DFT results

* MoPd12Ga3 (P4/mmm): DFT-r2SCAN mean Bader basin volume (Mo) 13.2 Å³, mean Bader basin volume (Pd) 15.5 Å³, mean Bader basin volume (Ga) 12.1 Å³